Calculated properties

LAK gives Nb substituting for Zr in HfZrAl4 (F-43m) (1 in 4) (remark: doubtful: it includes the strain energy of another functional's geometry) a substitution energy of 0.65 eV.
hybrid DFT (HSE06) gives Si incorporated on the P sublattice in BeGePAs (Cc) (1 in 8) (remark: doubtful: it includes the strain energy of another functional's geometry) a substitution energy of 2.00 eV.
r²SCAN+D3(BJ) predicts that Al incorporated on the vanadium sublattice (site 2 of 2) in TaV2SnS8 (P2/m) (1 in 4) has a substitution energy of 0.26 eV.
DFT (LDA) predicts that Sn substituting for Pb (next to 5 S and 1 Se) in Pb4S3Se (Cmmm) (1 in 16) has a substitution energy of 0.29 eV.